{"formula": "aqueous oxidation of the Ge-Si bond of GeH2-Si on an edge of a ten-atom cage cut from silicon and capped with H, as on a (100) face, with Si elsewhere (a cluster model of SiGe) by H2O2", "case": "1 M etchant, +3 explicit H2O, multi-step oxidation", "xc": "PBE0-D3(BJ)/SMD//B3LYP-D4", "remark": "this method missed its lab check", "Gibbs energy of the reactant complex relative to the separated reactants (25 °C) [kJ/mol]": 25.4, "Gibbs energy of the intermediate relative to the separated reactants (with the bond whole, 25 °C) [kJ/mol]": 95.0, "Gibbs energy of the second transition state relative to the separated reactants (Ge-O forms, Ge-Si breaks, O-O breaks and H transfer, 25 °C) [kJ/mol]": 119.3, "Gibbs energy of the product complex relative to the separated reactants (25 °C) [kJ/mol]": -355.4}
{"formula": "manganese-containing Σ = 5 (001) twist boundary in face-centred cubic Ir", "case": "sitting substitutionally on Ir positions, solute excess counted as 1.35 solute atoms per nm²", "xc": "r2SCAN + Landauer transport", "remark": "this method missed its lab check on pure metals' clean boundaries; what a magnetic solute adds depends strongly on the functional; may not be converged", "specific resistance of one spin channel alone (spin up) [fΩ m²]": 1.31, "specific resistance of one spin channel alone (spin down) [fΩ m²]": 1.38}
{"formula": "aqueous Ti–N bond cleavage by H2O2 (O–O bond intact) in the Ti(OH)3-NHTi(OH)3 cluster model of an oxidized titanium nitride surface", "case": "3 additional explicit water molecules, 1 M etchant, pathway in which the metal first binds the incoming group", "xc": "PBE0-D3(BJ)/SMD//B3LYP-D4", "remark": "this method missed its lab check; includes the metal's uptake of water; the metal may hold too few waters; forms with a further bridge, which can be much lower, were left out", "Gibbs energy of the fourth transition state relative to the separated reactants (Ti-N breaks and H transfer, 25 °C) [kJ/mol]": -24.7, "Gibbs energy of the product complex relative to the separated reactants (25 °C) [kJ/mol]": -112.7}
{"formula": "non-crystalline In–Ga–Zn oxide with [In]:[Ga]:[Zn] = 1:3:2", "case": "Ga atom (bonded to 4 O; to 5 O without the defect; 2.42 Å from the defect) at an O vacancy (charge +2; the missing O was bonded to 1 In, 2 Ga and 1 Zn; nearest metals In at 2.1 Å, Zn at 2.3 Å, Ga at 2.4 Å, Ga at 2.4 Å and In at 2.8 Å)", "xc": "DFT-r2SCAN", "remark": "such values missed their lab check; a learned potential made the glass", "quadrupole coupling C_Q of ⁷¹Ga [MHz]": -11.3, "field-gradient asymmetry η": 0.60}
{"formula": "W(110), with half a layer of O in threefold hollows (2×1)", "case": "recoil ejection of W from the surface, kick along the outward normal to the W atom, which has 10 W-W and 1 W-O bonds to the surface and lies 1.20 Å below the highest atom, 1.13 nm² cell at 0 K, one trajectory after a recoil of 11.22 eV", "xc": "r2SCAN molecular dynamics", "rise of the W (at 16.01 fs) [Å]": 0.53, "rise of the W (at 33.68 fs) [Å]": 1.06, "rise of the W (at 51.68 fs) [Å]": 1.55, "rise of the W (at 72.68 fs) [Å]": 2.04, "rise of the W (at 96.68 fs) [Å]": 2.54, "rise of the W (at 123.68 fs) [Å]": 3.02}
{"formula": "atomic O adlayer on Si/Ti-terminated Ti5Si3(0001)", "case": "in-plane cell area 1.44 nm²", "xc": "rev-vdW-DF2", "work function (2.1 per nm²) [eV]": 4.42, "work function (6.3 per nm²) [eV]": 4.77, "mean Bader charge per adsorbate (6.3 per nm²) [e]": -1.37}
{"formula": "•Si≡C3 defect near the Al2O3/4H-SiC(0001) interface", "case": "0.9 Å into the 4H-SiC from interface 1, the Si face, (0001), of 4H-SiC against Al2O3, total charge -1, reaction: among the atoms of Si-H + H in a bond of the channel, a step that breaks C-H, Si-H, O-Al and Al-O and forms Si-C, Si-H, O-Al, Al-O, Al-H, Al-O, O-Al and Al-H", "xc": "HISS", "remark": "one path at one site in one model; a more direct path may be much lower; more than one step, with one saddle converged; not checked against measurements", "forward barrier [eV]": 1.20, "reverse barrier [eV]": 3.80}
{"formula": "Ge(100)-(2×1), with one H on each dimer atom", "case": "C atom (in C8H24N4Ta; bonded to 3 H and N; one of 8 alike) of the adsorbed product of the step Ge-H* + Ta(NMe2)5 → Ge-Ta(NMe2)4* + HNMe2, coverage 0.78 per nm²", "xc": "r2SCAN on r2SCAN+rVV10 geometries", "remark": "the product may have lower forms", "Bader charge of C (ground state) [e]": 0.46, "Bader charge of C (with the core hole, counting its charge) [e]": -0.73, "adsorbate's gain of Bader electrons with the core hole (which overstates the charge transfer)": 0.15, "range of the initial-state C 1s shifts over the like atoms (highest less lowest) [eV]": 0.53}
{"formula": "amorphous ternary oxide containing indium and zinc in a mole ratio of 1 to 5", "case": "Zn atom (bonded to 4 O; 3.89 Å from the defect) at interstitial H (charge -1; as H on metal; nearest metals Zn at 1.7 Å, Zn at 1.7 Å, Zn at 1.7 Å, Zn at 3.3 Å and Zn at 3.4 Å)", "xc": "HSE06 on r2SCAN geometries", "remark": "such values missed their lab check; a learned potential made the glass; usually not the lowest form at this charge", "quadrupole coupling C_Q of ⁶⁷Zn [MHz]": -19.1}
{"formula": "Hf-substituted α-Ga2O3 (R-3c) ([Hf] = 1.3×10²¹ cm⁻³, 3.12% of Ga sites)", "case": "neutral dopants in a periodic supercell, undoped r2SCAN lattice parameters, without SOC", "xc": "HSE06 on r2SCAN geometries", "remark": "not checked against measurements", "Fermi level above the conduction band edge (undoped host with as many electrons in jellium) [eV]": 1.335}
{"formula": "(010) surface of fluorinated β-Ga2O3, 11.6 F atoms/nm²", "case": "ligand transfer F* + SiH2Cl2 → Cl* + SiH2FCl, which hands Cl to a top Ga atom (originally bonded to 3 F and 2 O), surface area of 1.37 nm² per cell", "xc": "ωB97M-V//r2SCAN+rVV10", "remark": "not checked against measurements; the ligand ends on another atom; the surface is metastable, as it has a lower form", "reaction energy (from the most strongly bound state found to the separated products) [eV]": 0.95}
{"formula": "sublimation of ZnBr2", "case": "framework structure, space group I41/acd, 16 formula units per primitive cell", "xc": "r2SCAN+rVV10//rev-vdW-DF2", "remark": "the same calculation in rev-vdW-DF2 missed its lab check on differences between like compounds", "static sublimation energy (no vibrations) [kJ/mol]": 148.4, "sublimation enthalpy at 298 K [kJ/mol]": 144.8}
{"formula": "F occupying the oxygen site in a-InGaZnO4", "case": "oxygen site, original nearest neighbors: Zn 1.91 Å, In 2.16 Å, In 2.16 Å, In 2.29 Å", "xc": "DD-PBE0", "remark": "a learned potential made the glass; not checked against measurements; one site in one model", "Fermi level, counted upwards from the conduction band minimum, at which the ion takes two electrons and parts into a neutral O vacancy and a distant ion (charge +1) [eV]": 0.32}
{"formula": "Sb2Te3", "case": "PKA on the Te sublattice, tetradymite structure, PKA bonded to 3 Sb, 140-atom supercell at 0 K, r2SCAN+rVV10 lattice constants, recoil direction [-0.48 1 -0.52 -0.01], 46° off the nearest bond direction, impact parameter 0.2 Å to the Te atom 4.3 Å ahead, single trajectory at a PKA energy of 14.3 eV", "xc": "r2SCAN molecular dynamics", "potential energy over the perfect crystal's (at 80.54 fs) [eV]": 5.41, "potential energy over the perfect crystal's (at 119.08 fs) [eV]": 7.45, "potential energy over the perfect crystal's (at 179.17 fs) [eV]": 9.17, "potential energy over the perfect crystal's (at 261.67 fs) [eV]": 9.26, "potential energy over the perfect crystal's (at 396.67 fs) [eV]": 8.21, "potential energy over the perfect crystal's (at 591.67 fs) [eV]": 6.49}
{"formula": "C-type Y2O3", "case": "Ca–Ge defect pair (Ca(Y)–Ge(Y)), most stable configuration of each charge state", "xc": "DFT-r2SCAN", "remark": "the supercell may bias an open shell's anisotropy; not checked against measurements", "lowest principal value of the elastic dipole (positive if it expands the crystal) (charge +1, Fermi level at the valence band top) [eV]": -8.0, "middle principal value of the elastic dipole (positive if it expands the crystal) (charge +1, Fermi level at the valence band top) [eV]": -7.0, "highest principal value of the elastic dipole (positive if it expands the crystal) (charge +1, Fermi level at the valence band top) [eV]": -3.2}
{"formula": "cubic RuAl", "sg": "#221", "case": "C_i-H_i defect pair, CsCl structure type, 108-site supercell model, r = 2.84 Å, 1 common host neighbor, C next to 2 Al and 4 Ru, H next to 2 Ru and 2 Al", "xc": "DFT-r2SCAN", "change in the relaxation volume on pairing [Å³]": 0.0, "largest displacement of a host atom [Å]": 0.45, "Bader charge of C [e]": -1.54, "shortest C-Al distance [Å]": 1.92, "Bader charge of H [e]": -0.53, "shortest H-Ru distance [Å]": 1.68}